* zinc-blende CdS (F-43m), P on S's site: DD-RSH-CAM distance from the P atom to its nearest neighbour, Cd (charge 0) 2.52 Å, displacement of the P atom from the lattice site (charge 0) 0.07 Å, distance from the P atom to its nearest neighbour, Cd (charge -1) 2.47 Å, displacement of the P atom from the lattice site (charge -1) 0.01 Å